First-principles data

Compound & Space group & System & Method & Remark & Result \\
\hline
β-Si$_3$N$_4$ & - & B–Si defect pair (B$_{Si}$–Si$_{N}$), charge +1, C1 symmetry, atom: the defect's B, with 3 N and 1 Si as neighbours & HSE06 at r2SCAN's lattice & - & highest single-atom vibrational wavenumber with all other atoms frozen 892 cm⁻¹ \\
bare TiN(100) & - & reaction MoOCl4 → MoOCl3* + Cl* at a full inhibitor layer of butanethiol (bound by BuSH → C4H9S* + ½ H2; 5.6 per nm²), 1.78 nm² cell & optB88-vdW//r2SCAN+rVV10 & not checked against measurements; from a constrained structure, not a true saddle; its electronic state is in doubt; the inhibitors move aside, over an unknown barrier; the reference layer relaxed to a lower form & saddle-point energy relative to the isolated reactants 1.42 eV; change in transition-state energy due to the inhibitor (inhibited − uninhibited, most favorable site on each) 6.18 eV \\
gas-phase dissociative electron attachment e⁻ + Hf(NMe2)2(NEtMe) → Hf(NMe2)(NEtMe) + NMe2⁻ & - & - & B2GP-PLYP-D3(BJ)//ωB97X-D3(BJ) & not checked against measurements & 0 K thermochemical limit for the reaction 3.40 eV \\
a-HfO$_2$ slab with 6.7 surface OH per nm² & - & reaction O-H* + MoF6 → O-MoF5* + HF (with that O pulled off the surface), in-plane cell area 1.19 nm², pressure of the gas 10 Pa & transition-state theory on r2SCAN+rVV10 & this method missed its lab check on sticking probabilities; a higher saddle may lie on the way; a lower path may exist; includes a rearrangement of the surface; one patch of a glass that a learned potential made; other bonds change too; with estimated vibrations & Arrhenius activation energy E$_a$ with the adsorbed state as initial state, T = 250 °C 0.98 eV; log10 of the attempt frequency for reaction from the adsorbed state in s⁻¹ at 250 °C 12.3; base-10 logarithm of the unimolecular rate constant from the adsorbed state in s⁻¹ at 250 °C 2.9 \\
fcc Cu Σ9 (221)[1$\bar{1}$0] symmetrical tilt grain boundary containing Ag & - & Cu-site substitution, solute areal density 5.21 nm⁻² & PBEsol + Landauer transport & the same calculation in r2SCAN missed its lab check on pure metals' clean boundaries; the solute changed the boundary's structure & increase in resistance-area product over the clean boundary -0.028 fΩ m²; area-normalized resistance 0.217 fΩ m²; mean electron reflectance 19.9 %; Landauer conductance per unit cross-sectional area 0.9130 ×10¹⁵ S/m² \\
gaseous SiF(NMe2) & - & name: (dimethylamido)fluorosilicon & ωB97X-D3(BJ) & - & charge on the Si atom from Hirshfeld population analysis (HPA) 0.27 e; charge on the F atom from Hirshfeld population analysis (HPA) -0.21 e; NMe₂ fragment Hirshfeld charge -0.05 e \\
ligand substitution [Sc(H$_2$O)$_7$]³⁺ + H$_2$PO$_4$⁻ → [Sc(H$_2$PO$_4$)(H$_2$O)$_5$]²⁺ + 2 H$_2$O in water & - & ligand, in any protonation state: phosphate & ωB97M-V/SMD//B3LYP-D4 with no outer waters & this method missed its lab check; the method's mean absolute error on like measurements is 8.1 log units & log10 of the stability constant at 25 °C 11.3; Δ$_r$G° at 25 °C -64.6 kJ mol⁻¹ \\
gas-phase reaction Ir(PF$_3$)$_2$⁻ → Ir(PF$_3$) + PF$_3$⁻ & - & - & ωB97M-V//ωB97X-D3(BJ) & not checked against measurements & D(0 K) 4.38 eV \\
cobalt–tin neutral-atom pair in isolation & - & lowest electronic state identified & scalar-relativistic r2SCAN & - & E$_{HOMO}$ at R = 0.3 Å -4.20 eV; E$_{HOMO}$ at R = 0.35 Å -4.19 eV; E$_{HOMO}$ at R = 0.4 Å -5.82 eV; E$_{HOMO}$ at R = 0.45 Å -5.82 eV; E$_{HOMO}$ at R = 0.5 Å -5.26 eV; E$_{HOMO}$ at R = 0.6 Å -4.67 eV \\
ZnGaInO$_4$ & No. 10 & Sn-for-In substitution (Sn$_{In}$), chemically ordered cations, lowest-energy relaxed structure in each charge state & HSE06 hybrid DFT & not checked against measurements & formation energy relative to the unstrained crystal at -1.5% hydrostatic volume strain, charge +1, Fermi energy at the valence band edge 9 meV; formation energy relative to the unstrained crystal at +1.5% hydrostatic volume strain, charge +1, Fermi energy at the valence band edge -9 meV; change in defect formation energy at -2% biaxial strain in the (001) plane for charge state +1, with the Fermi level at the VBM -214 meV; change in defect formation energy at +2% biaxial strain in the (001) plane for charge state +1, with the Fermi level at the VBM 238 meV; ΔE$_f$ (q = +1, E$_F$ = E$_{VBM}$) at -1% strain under uniaxial stress along [100] -28 meV; ΔE$_f$ (q = +1, E$_F$ = E$_{VBM}$) at +1% strain under uniaxial stress along [100] 30 meV \\
m-HfO$_2$(001) on a-SiO$_2$ & - & Si atom (bonded to 1 H at 1.48 Å and 4 O at 1.69 to 1.79 Å; bonded to the added H; 4.3 Å into the amorphous SiO2 from the interface) at interstitial H (charge -1; 5.2 Å into the amorphous SiO2 from the interface) in a stack & r2SCAN ΔSCF on HSE06 geometries & atoms' shifts narrowly missed their lab check; one small model of the interface; the frozen core made Si's shifts 12% too large in test molecules & Si 2p chemical shift relative to the same atom in the absence of the defect -1.98 eV \\
gaseous MnBr(CO)5⁺ & - & doublet, cation of: bromopentacarbonylmanganese & ωB97X-D3(BJ) & a ground state's spin is unsure & maximum C–Mn–C valence angle 174 ° \\
the reaction Co(NO)* → Co* + NO* on Si-terminated CoSi2(111) & - & - & harmonic transition-state theory on RPBE//rev-vdW-DF2 & an earlier saddle may be higher & decadic logarithm of the forward rate coefficient in s⁻¹ at 200 °C -7.1; decadic logarithm of the forward rate coefficient in s⁻¹ at 300 °C -3.8; decadic logarithm of the forward rate coefficient in s⁻¹ at 400 °C -1.5; log10 of the reverse rate coefficient in s⁻¹ per surface site at 300 °C, for unit coverages of the reacting species 9.2 \\
SiBrCl$_3$ adsorbate on Mo$_3$Si(110), Si-terminated & - & - & r2SCAN+rVV10//rev-vdW-DF2 & the same calculation in rev-vdW-DF2 missed its lab check on binding energies; an adsorbed state has a lower form, perhaps behind a barrier & adsorption Gibbs free energy ΔG$_{ads}$(T, p) at T = 200 °C and p = 10 Pa, harmonic approximation 0.71 eV; adsorption Gibbs free energy ΔG$_{ads}$(T, p) at T = 300 °C and p = 10 Pa, harmonic approximation 0.96 eV; adsorption Gibbs free energy ΔG$_{ads}$(T, p) at T = 400 °C and p = 10 Pa, harmonic approximation 1.20 eV \\
ScNi4Sn & F-43m & r2SCAN structure & GGA-PBEsol & - & areal ballistic conductance for transport normal to the (001) plane 0.478 ×10¹⁵ S/m²; areal ballistic conductance for transport normal to the (110) plane 0.506 ×10¹⁵ S/m²; areal ballistic conductance for transport normal to the (111) plane 0.513 ×10¹⁵ S/m² \\
amorphous 2:1:1 indium-gallium-zinc oxide & - & Ga atom (bonded to 4 O; 3.61 Å from the defect) at interstitial H (charge -1; as H on metal; nearest metals In at 1.8 Å, In at 1.9 Å, Ga at 2.8 Å, In at 3.4 Å and Ga at 3.5 Å) & LAK on r2SCAN geometries & such values missed their lab check; a learned potential made the glass; usually not the lowest form at this charge & ⁷¹Ga NMR quadrupolar coupling parameter C_Q 21.2 MHz \\
single arsenic solute atom on a substitutional site 3.1 Å below the (100) surface of tungsten & - & - & BEEF-vdW on rescaled rev-vdW-DF2 geometries & the same calculation in rev-vdW-DF2 missed its lab check on pure metals & substitution energy of As for W (As referenced to gas-phase AsH$_3$ minus 3/2 H$_2$, W to solid W) 0.95 eV; energy change on moving the impurity to this site from an equivalent site 4.6 Å below the surface -0.55 eV \\
low quartz (SiO$_2$) & - & Pt-for-Si substitution (Pt$_{Si}$) & r2SCAN meta-GGA & the spin is unsure & unpaired-spin count for q = +2 0.0; unpaired-spin count for q = 0 2; unpaired-spin count for q = -1 1; unpaired-spin count for q = -2 0.0; unpaired-spin count for q = -4 0.0; local magnetic moment on the Pt atom in charge state 0, within its PAW sphere 0.95 Bohr magnetons \\
wurtzite GaN with B on 16.7% of the cation sites & - & (0001) film at -3% biaxial strain, one quasi-random Ga40B8N48 cell & GGA-PBEsol & not checked against measurements & a 2.982 angstrom; lattice constant c 5.123 angstrom \\
free-standing (010) slab of polar orthorhombic (Pca21) ZrO$_2$ with 8 cation layers & - & polar c axis, 2 O replaced with F (2 F per O) on each face of a 27 Å² surface cell & r2SCAN+rVV10 & not checked against measurements & interlayer separation Δz between cation planes 1 and 2 (plane 1 at the surface, two-face average) 2.566 angstrom; interlayer separation Δz between cation planes 2 and 3 (plane 1 at the surface, two-face average) 2.660 angstrom; interlayer separation Δz between cation planes 3 and 4 (plane 1 at the surface, two-face average) 2.393 angstrom; interlayer separation Δz between cation planes 4 and 5 (plane 1 at the surface, two-face average) 2.695 angstrom \\
gaseous SiMe2(iBu) & - & name: isobutyldimethylsilicon & ωB97M-V//ωB97X-D3(BJ) & - & energy of the relaxed cation relative to the cation at the neutral geometry -1.13 eV; energy of the relaxed anion relative to the anion at the neutral geometry -0.60 eV \\
niobium at the Σ11 (113)[1$\bar{1}$0] symmetric tilt boundary of body-centered cubic Mo & - & one impurity atom per 0.99 nm² & RPBE & only its sign in r2SCAN was checked against measurements & change in Griffith work of interfacial separation per solute atom (Rice-Wang, negative if embrittling), solute at the energetically preferred site on either fracture surface 0.42 eV \\
reaction Ni(CH3N(CH3)CHCH(CH3)O)(dmap)* → Ni(dmap)* + CH3N(CH3)CHCH(CH3)O* on Ni/Si-terminated NiSi(111) & - & dmap: 1-dimethylamino-2-propoxide & optB88-vdW//rev-vdW-DF2 & the same calculation in rev-vdW-DF2 missed its lab check; the saddle has no imaginary mode on a rigid slab; the barrier may be too low, as DFT didn't follow the whole path & transition-state energy relative to the adsorbed reactant 0.22 eV \\
otherwise bare Si$_{0.5}$Ge$_{0.5}$(001)-2×1 surface, biaxially strained by −2.0% to match the in-plane lattice of Si & - & reaction GeH2* → GeH* + H* (decomposition of an adsorbed fragment; the group's H moves to a surface Si atom that is two bonds from its site) bridging the two atoms of one dimer (Si and Si), surface supercell of 2.36 nm² & transition-state theory on HSE06-D3(BJ)//r2SCAN+rVV10 & r2SCAN+rVV10 missed its lab check on barriers; one random arrangement of the alloy & common logarithm of the reaction rate constant over the barrier (s⁻¹) at T = 400 °C 6.4; common logarithm of the reaction rate constant over the barrier (s⁻¹) at T = 600 °C 7.9; common logarithm of the reaction rate constant over the barrier (s⁻¹) at T = 800 °C 8.9; common logarithm of the reaction rate constant over the barrier (s⁻¹) at T = 1000 °C 9.6 \\